Simulation summary

Hf₂MgO₅(001) slab in Cmcm, 10.4 Å film by HSE06@PBE => ionization potential (IP) 6.66 eV
BiLi₂S₄Sc(010) slab in C2/m, 3.8 Å film by DFT (PBE) => γ_surf 0.36 J/m²
AlAsGa₃In₂P₅ in P1 by HSE06@PBE => calculated band gap 1.87 eV
B₂Ba₂CaO₆(100) slab in C2/m, 8.4 Å film by DFT (PBEsol) => average nearest-neighbor distance ⟨dNN⟩ 1.712 Å, slab thickness between the outermost nuclei 8.035 Å, minimum nearest-neighbour distance 1.354 Å